1. cubic diamond (C), defect pair of N on a lattice site and a vacancy (N_C–V_C), ground-state configuration in each charge state: DFT-r2SCAN lowest principal value of the elastic dipole (positive if it expands the crystal) (charge -1, Fermi level at the valence band top) -4.1 eV, middle principal value of the elastic dipole (positive if it expands the crystal) (charge -1, Fermi level at the valence band top) -4.1 eV, highest principal value of the elastic dipole (positive if it expands the crystal) (charge -1, Fermi level at the valence band top) 7.9 eV
2. MgO (Fm-3m), Os substituting for Mg (Os_Mg), ground-state configuration in each charge state: DFT-HSE06 (remark: the supercell may bias an open shell's anisotropy; not checked against measurements) lowest principal value of the elastic dipole (positive if it expands the crystal) (charge +1, Fermi level at the valence band top) 1.9 eV, middle principal value of the elastic dipole (positive if it expands the crystal) (charge +1, Fermi level at the valence band top) 1.9 eV, highest principal value of the elastic dipole (positive if it expands the crystal) (charge +1, Fermi level at the valence band top) 3.3 eV
3. HfZrO4 (Pc), defect pair of a Hf-site vacancy and an O-site vacancy (V_Hf–V_O), chemically ordered alloy, most stable configuration at every charge state: DFT-r2SCAN (remark: not checked against measurements) lowest principal value of the elastic dipole (positive if it expands the crystal) (charge -2, Fermi level at the valence band top) 1.3 eV, middle principal value of the elastic dipole (positive if it expands the crystal) (charge -2, Fermi level at the valence band top) 7.4 eV, highest principal value of the elastic dipole (positive if it expands the crystal) (charge -2, Fermi level at the valence band top) 14.8 eV
4. Si2N2O (Cmc21), Cu on Si's site, in its lowest form at each charge: DD-r²SCAN (remark: not checked against measurements) lowest principal value of the elastic dipole (positive if it expands the crystal) (charge -3, Fermi level at the valence band top) 10.6 eV, middle principal value of the elastic dipole (positive if it expands the crystal) (charge -3, Fermi level at the valence band top) 16.4 eV, highest principal value of the elastic dipole (positive if it expands the crystal) (charge -3, Fermi level at the valence band top) 22.0 eV
5. wurtzite BeO (P63mc), vacancy of Be, in its lowest form at each charge: HSEsol (remark: not checked against measurements) lowest principal value of the elastic dipole (positive if it expands the crystal) (charge -2, Fermi level at the valence band top) -2.4 eV, middle principal value of the elastic dipole (positive if it expands the crystal) (charge -2, Fermi level at the valence band top) 12.2 eV, highest principal value of the elastic dipole (positive if it expands the crystal) (charge -2, Fermi level at the valence band top) 12.2 eV
6. alpha-quartz SiO2 (P3221), C on Si's site next to interstitial Cu, in its lowest form at each charge: HSEsol (remark: not checked against measurements) lowest principal value of the elastic dipole (positive if it expands the crystal) (charge +1, Fermi level at the valence band top) -9.1 eV, middle principal value of the elastic dipole (positive if it expands the crystal) (charge +1, Fermi level at the valence band top) -6.1 eV, highest principal value of the elastic dipole (positive if it expands the crystal) (charge +1, Fermi level at the valence band top) -1.7 eV
7. monoclinic ZrO2 (P2_1/c), Fe substituting for Zr (Fe_Zr), ground-state configuration in each charge state: DFT-HSE06 (remark: the supercell may bias an open shell's anisotropy; not checked against measurements) lowest principal value of the elastic dipole (positive if it expands the crystal) (charge -2, Fermi level at the valence band top) -2.2 eV, middle principal value of the elastic dipole (positive if it expands the crystal) (charge -2, Fermi level at the valence band top) 0.1 eV, highest principal value of the elastic dipole (positive if it expands the crystal) (charge -2, Fermi level at the valence band top) 7.7 eV
8. zinc-blende SiGe, Mn substituting for Si (Mn_Si), chemically ordered alloy, most stable configuration at every charge state: DFT-r2SCAN (remark: not checked against measurements) lowest principal value of the elastic dipole (positive if it expands the crystal) (charge -1, Fermi level at the valence band top) -1.8 eV, middle principal value of the elastic dipole (positive if it expands the crystal) (charge -1, Fermi level at the valence band top) 4.8 eV, highest principal value of the elastic dipole (positive if it expands the crystal) (charge -1, Fermi level at the valence band top) 4.8 eV
9. hexagonal GaN, N-site vacancy (V_N), ground-state configuration in each charge state: DFT-r2SCAN (remark: not checked against measurements) lowest principal value of the elastic dipole (positive if it expands the crystal) (charge +3, Fermi level at the valence band top) 8.2 eV, middle principal value of the elastic dipole (positive if it expands the crystal) (charge +3, Fermi level at the valence band top) 19.0 eV, highest principal value of the elastic dipole (positive if it expands the crystal) (charge +3, Fermi level at the valence band top) 19.0 eV
10. cubic Y2O3 (Ia-3), Al on Y's site next to interstitial H, in its lowest form at each charge: DD-r²SCAN (remark: the supercell may bias an open shell's anisotropy; not checked against measurements) lowest principal value of the elastic dipole (positive if it expands the crystal) (charge +2, Fermi level at the valence band top) -9.7 eV, middle principal value of the elastic dipole (positive if it expands the crystal) (charge +2, Fermi level at the valence band top) -7.9 eV, highest principal value of the elastic dipole (positive if it expands the crystal) (charge +2, Fermi level at the valence band top) 2.7 eV
11. C54-TiSi2, Au substituting for Ti (Au_Ti): RPBE (remark: not checked against measurements) lowest principal value of the elastic dipole (positive if it expands the crystal) 1.0 eV, middle principal value of the elastic dipole (positive if it expands the crystal) 3.1 eV, highest principal value of the elastic dipole (positive if it expands the crystal) 6.2 eV
12. 4H-SiC (P6_3mc), defect pair of interstitial H and interstitial H (H_i–H_i), ground-state configuration in each charge state: DFT-HSE06 (remark: the pair may not be bound; not checked against measurements) lowest principal value of the elastic dipole (positive if it expands the crystal) (charge +2, Fermi level at the valence band top) 2.7 eV, middle principal value of the elastic dipole (positive if it expands the crystal) (charge +2, Fermi level at the valence band top) 12.0 eV, highest principal value of the elastic dipole (positive if it expands the crystal) (charge +2, Fermi level at the valence band top) 12.6 eV